First-principles data

[r2SCAN] ZrWB₄ [Cmmm, No. 65]: magnetic moment = 0.00 μB per atom
[r2SCAN] V₂NiH₆ [I4/mmm, No. 139]: magnetic moment = 0.00 μB per atom
[r2SCAN] ZrMo₂O₆ [Pbcn, No. 60]: magnetic moment = 0.00 μB per atom
[r2SCAN] Y₂CoNi₉ [Cmmm, No. 65]: magnetic moment = 0.43 μB per atom